DFT results

Within r2SCAN+rVV10, LaCu(CO3)2 (Pbcn) (no spin) is found to have a D_calc of 4.38 g/cc and a cohesive energy of 6.06 eV/atom. InTi2S4 (#227) was studied in r²SCAN, where its elastic shear modulus equals 30 GPa and its Young's modulus E equals 81 GPa. Within r²SCAN, Ba2NiPdNH (#47) is found to have a V/N of 19.3 Å³ per atom. Be2(BO3)F (R32) was studied in derived from diffusion Monte Carlo on cohesion (with LDA's fixed nodes) and from the RPA on formation and cohesion (on r2SCAN's orbitals), where its cohesive-energy deficit in the random-phase approximation (RPA) equals 0.29 eV/atom. The (011) surface of Cr6Co3NiSi2C2 (Ima2) was studied in r²SCAN, where its surface energy σ equals 2.42 J m⁻². Within r2SCAN+rVV10, YSnON (R3m) is found to have a net magnetization of 0.00 μ_B/atom. Within r²SCAN, Cu2RuO3 (#11) is found to have a D_calc of 6.85 g/cc, an energy above the convex hull of competing phases of 78 meV atom⁻¹, a cohesive energy of 4.54 eV/atom and a DOS at the Fermi level of 0.24 per eV per atom. NiAuO2(NO3) (P-1) was studied in r2SCAN+rVV10 (remark: the magnetic order is undecided), where its net magnetization equals 0.06 μ_B/atom. Cd2BeTe3 (C2) was studied in r2SCAN+rVV10, where its formation energy from the elements equals -0.48 eV/atom. Within PET-MAD, harmonic, on a structure that the potential relaxed and DFT didn't, La2Mg2Te5 (#115) is found to have a lowest zone-center optical phonon frequency (MLIP, imaginary shown as negative) of 5 cm-1, a highest Γ-point phonon frequency without LO-TO splitting (machine-learning potential) of 297 cm-1, a MLIP-predicted frequency of the softest cell-doubling mode (negative for an unstable mode) of 2 cm-1, an imaginary soft-mode frequency from an ML potential (most negative value, 0 if none) of 0 cm-1, an upper limit of the phonon spectrum predicted by an ML potential of 297 cm-1 and a ⟨ω_ph⟩ (ML potential) of 122 cm-1. RbNaCoMnSe3 (C2/m) was studied in HSE, where its V/N equals 28.3 Å³ per atom. HfTa2W4 (#166) was studied in r²SCAN, where its V/N equals 17.9 Å³ per atom.